Simulation summary

## MgTiAuLi (space group F-43m)
TM results
formation energy from the elements: -0.2 eV/atom

## CaAuAg (space group Imm2)
LAK results
density of electronic states g(E) within roughly 0.2 eV on either side of the Fermi level: 0.316 states/eV per atom

## SnGe3SeTe3 (space group #6), -1.5% biaxial strain parallel to (001)
LDA results
strain energy: 2.483 meV per atom
average in-plane stress (tensile positive): -0.999 GPa

## Zr2TaSiC4 (space group #156), (11-20) biaxial strain, ε_∥ = +3%, ε_⊥ = 0
MACE-MPA-0 (machine-learned potential) results
strain energy: 28.13 meV per atom
average in-plane stress (tensile positive): 9.710 GPa